[scalar-relativistic ωB97M-V] pair of neutral Mo atoms in vacuum, lowest-energy state found, with respect to the isolated atoms (remark: not checked against measurements): interaction energy (0.3 Å apart) = 10529.1 eV, interaction energy (0.35 Å apart) = 7159.4 eV, interaction energy (0.4 Å apart) = 5082.2 eV, interaction energy (0.45 Å apart) = 3561.7 eV, interaction energy (0.5 Å apart) = 2562.9 eV, interaction energy (0.6 Å apart) = 1441.4 eV
[PBEsol ΔSCF on r2SCAN+rVV10 geometries] fluorinated monoclinic HfO2(001), with 7.6 bridging F per nm², Cl atom (bonded to Mo, and to Hf of the surface) of intact adsorbed MoO2Cl2, coverage 0.95 per nm² (remark: its lab check passed, but had no case like this; one of several forms of this termination; the surface is metastable, as it has a lower form; partly dissociated, with a bond stretched by over 18%): core-level Cl 2p3/2 binding energy (from the vacuum level of the adsorbate-free surface, calibrated to one measured line) = 204.43 eV
[r2SCAN on r2SCAN+rVV10 geometries] bare amorphous InGaZnO4, O atom (bonded to C and Si; O-C 1.42 Å, O-Si 1.64 Å) of intact adsorbed Si(OEt)4, coverage 0.86 per nm² (remark: one small patch, and a learned potential made the glass; at best metastable, as a reacted form is lower): Bader charge of O (ground state) = -1.38 e, Bader charge of O (with the core hole, counting its charge) = -0.78 e, adsorbate's gain of Bader electrons with the core hole (which overstates the charge transfer) = 0.15
[PBE0-D3(BJ) on r2SCAN+rVV10 geometries] compacted amorphous SiO2, one HF molecule, single-cell bottleneck in a ring containing 10 silicon and 10 oxygen atoms, center-to-nearest-atom distance 2.1 Å in the pristine glass, closest approach 1.61 Å between H and O (remark: not checked against measurements; the glass is a bond-switching model): barrier to permeation (highest point of the easiest path through the glass, relative to the free gas) = 0.37 eV, barrier to diffusion (highest point of the easiest path through the glass, relative to the lowest site) = 0.78 eV
[CCSD(T)//PBE0-D3(BJ)] gas-phase reaction ZrCl3(SMe) → ZrCl3 + SMe (remark: not checked against measurements): bond dissociation enthalpy at 298 K = 345.8 kJ/mol
[rev-vdW-DF2] dissociation of H from adsorbed SiH3OC(CH3)(CHC(CH3)(O)), leaving SiH2OC(CH3)(CHC(CH3)(O))* with H* also adsorbed, on the Ni/Si-terminated (111) facet of NiSi (remark: not checked against measurements; a lower, chelated state may have been missed): reaction energy (each species adsorbed separately) = -1.20 eV
[harmonic transition-state theory on RPBE//rev-vdW-DF2] reaction H2* + Cl* → HCl* + H* on Si-terminated C49-TiSi2(021) (axes a < c < b): log10 of the forward rate constant in s⁻¹ (200 °C, per site at unit coverages) = -5.7, log10 of the forward rate constant in s⁻¹ (300 °C, per site at unit coverages) = -3.0, log10 of the forward rate constant in s⁻¹ (400 °C, per site at unit coverages) = -1.2, log10 of the backward rate constant in s⁻¹ (300 °C, per site at unit coverages) = 5.7
[r2SCAN+rVV10//rev-vdW-DF2] the reaction C2H6* → C2H5* + H* on Si-terminated TiSi(210) (axes b < c < a) (remark: not checked against measurements): reaction energy (each species adsorbed separately) = 0.49 eV
[r²SCAN] interstitial oxygen in amorphous indium gallium zinc oxide (In:Ga:Zn = 2:1:2), peroxo site, q = 0 geometry: d(O–Ga) = 2.05 Å, d(O–In) = 2.24 Å, d(O′–Ga) = 1.91 Å, d(O′–In) = 2.21 Å (remark: a learned potential made the glass; not checked against measurements, and a related check on crystals missed; one site in one model): transition level above valence band (0/-2) = 0.78 eV
[HSE06-D3(BJ)//r2SCAN+rVV10 with a ωB97M-V cluster correction] Ge(100)-(2×1):H with one H per dimer atom, etch step (*Ge)2(*GeH)GeH + HF(g) + HF(g) → (*Ge)2(*GeH)GeF + HF(g) + H2(g) (HF replacing H, with a second HF as the proton's relay), simulation box with 1.28 nm² in-plane area (remark: r2SCAN+rVV10 missed its lab check on barriers): activation barrier (from the adsorbed state) = 1.24 eV, transition-state energy (relative to the separated reactants) = 0.78 eV, reverse barrier (from the adsorbed products) = 1.63 eV
[r2SCAN+rVV10] clean Cu(111), full inhibitor layer of butyltrihydroxysilane (bound by Si(nBu)(OH)3 → SiC4H11O3* + ½ H2), inhibitor coverage 5.4 nm⁻² (molecules), 1.48 nm² cell (remark: some protons have moved): work function = 4.00 eV
[rev-vdW-DF2] CCHCHCCC adsorbed on Al/Ir-terminated IrAl(110): net Bader charge on the adsorbate = -2.12 e, work function change on adsorption (one adsorbate per 1.02 nm²) = -0.45 eV, highest harmonic wavenumber of the adsorbate = 3075 cm-1
[r²SCAN] Cu at the Σ3 (112)[1-10] symmetric tilt grain boundary in fcc Ir, most stable site, one solute atom per 0.72 nm²: shortest Cu-Ir distance from the solute = 2.67 Å, Bader charge of the Cu solute = 0.39 e, Voronoi volume of the Cu solute = 14.1 Å³
[BEEF-vdW on rev-vdW-DF2 geometries] clean Co(0001), ordered monolayer of the sulfonic acid C18H38O3S (R-SO3H → RSO3* + ½ H2, R = octadecyl), coverage 3.81 molecules nm⁻², 1 per surface cell (remark: not checked against measurements; uncertain by about 0.2 μB): change in the ferromagnetic slab's spin moment on coating = 0.1 μB per molecule
[r2SCAN+rVV10] monoclinic HfO2, space group P21/c, with Ce substituted on 12.5% of the cation sublattice, coherent with the (001) plane of the polar phase at 0% biaxial strain, in its own most stable orientation, one SQS supercell (Hf28Ce4O64): monoclinic angle = 98.3 degrees, volume per cation site = 35.02 Å³, mean in-plane stress (positive if tensile) = -1.1 GPa
[r²SCAN] amorphous In-Zn-O with In:Zn = 1:3, O atom (bonded to 3 In and 1 Zn at 2.04 to 2.14 Å), quenched, defect-free, sample ID 1 (remark: such values missed their lab check; a learned potential made the glass): quadrupole coupling C_Q of ¹⁷O = -1.78 MHz, field-gradient asymmetry η = 0.25